Computed values

| formula | space group | case | functional | mean atomic volume [A^3/atom] |
|---|---|---|---|---|
| SrAg₄AsSb | #160 | -0.8% [0001] uniaxial strain | PBEsol | 21.2 |